Computed values

We ran WC on the (100) surface of TiCu2 [Cmcm] (11.8 Å film) (remark: doubtful: it includes the strain energy of another functional's geometry) and found that its γ_surf is 2.63 J/m2. When a (100) slab of LaIrRhSb2 [P4/nmm, #129] (4.6 Å film) is calculated with r²SCAN, the γ_surf is 0.74 J/m2. We ran LDA on the (110) surface of MgY2Sc [P4/mmm] (5.0 Å film) (remark: doubtful: it includes the strain energy of another functional's geometry) and found that its γ_surf is 1.02 J/m2. We ran EAM (force field) on a (110) slab of W5Mo [P4/mmm, #123] (6.7 Å film) and found that its γ_surf is 2.50 J/m2.